Calculations on WTiC (space group Pna21) with PET-OMat-S (machine-learned potential) (remark: without LO-TO splitting) yield a highest phonon wavenumber at q = 0 (without LO–TO splitting) of 716 cm⁻¹.

With PET-OMat-S+D3(BJ) (machine-learned potential), we obtain for ordered InAs0.5P0.5 (space group P-4m2, #115) an average volume per atom of 27.0 Å³ per atom.

Calculations on ordered TaReSe0.5Te3.5 (space group P3m1, #156) with r2SCAN+rVV10 yield a density of states within about 0.4 eV of the Fermi energy of 0.649 states/eV per atom.

With DFT (PBEsol), we obtain for pyrochlore Cd2Ru2O7 a density of states within about 0.4 eV of the Fermi energy of 0.645 states/eV per atom.

With hybrid DFT (HSE06), we obtain for a 2D slab of PbSnO2 (uniaxial strain of -0.75% parallel to the shortest primitive vector) (remark: doubtful) an EA of 3.01 eV.

With DFT (PBE), we obtain for TiN (titanium mononitride) (with the lattice vectors of HfN) a density of states within about 0.2 eV of the Fermi energy of 0.572 states/eV per atom, an average band velocity magnitude at E_F of 5.575 10⁵ m/s, a G_VRH of 95.16 GPa, a Hill-averaged Young's modulus of 219.9 GPa, an elastic stiffness coefficient c11 of 188.2 GPa and an elastic stiffness coefficient c12 of 65.51 GPa. Experimentally, unstrained TiN (NaCl type, Fm-3m) has a Young's modulus of 390 GPa. Experimentally, unstrained TiN (cubic, Fm-3m) has a shear modulus of 192 GPa.

Calculations on ErYZnCd (space group F-43m, #216) with PET-OMat-S (machine-learned potential) yield a bulk modulus B of 56 GPa.

Calculations on TiYSc2O6 (space group R32, #155) with SevenNet-l3i5+D3(BJ) (machine-learned potential) (remark: without LO-TO splitting) yield a highest phonon wavenumber at q = 0 (without LO–TO splitting) of 634 cm⁻¹.

Calculations on cubic PTO with r2SCAN0 yield a theoretical band gap of 3.74 eV.

With PET-OMat-S (machine-learned potential), we obtain for TiNb2CN2 (space group P-3m1, #164) a heat of formation of -1.08 eV per atom.

Calculations on InAl3O6 (space group Cm) (on the lattice of InGa3O6) with DFT (PBEsol) yield a mean nearest-neighbour distance of 1.881 angstrom and a mean first-shell distance at the Al site of 1.912 angstrom.

With DFT (PBEsol), we obtain for Ba4Bi3 (space group I-43d, #220) (with the lattice vectors of Sr4Bi3) (remark: doubtful: the average over energy may be far from the value at the Fermi level itself, and can even change the other way) a density of states within about 0.4 eV of the Fermi energy of 0.561 states/eV per atom.

With DFT (PBEsol), we obtain for ordered AgIn0.5Ga0.5O2 (space group C2/m, #12) an average volume per atom of 13.2 Å³ per atom.

Calculations on Fe2Co2N (space group P4/mmm, #123) (10 GPa) with DFT (PBE) yield an average volume per atom of 10.1 Å³ per atom.

Calculations on VRuP6 (space group P-1, #2) with DFT (PBE) yield a length of lattice vector a of 5.903 angstrom, a unit cell dimension b of 6.026 angstrom and a c of 8.245 angstrom.

Calculations on CdSe (space group P63/mmc) with PET-OMat-S (machine-learned potential) (remark: without LO-TO splitting) yield a highest phonon wavenumber at q = 0 (without LO–TO splitting) of 157 cm⁻¹.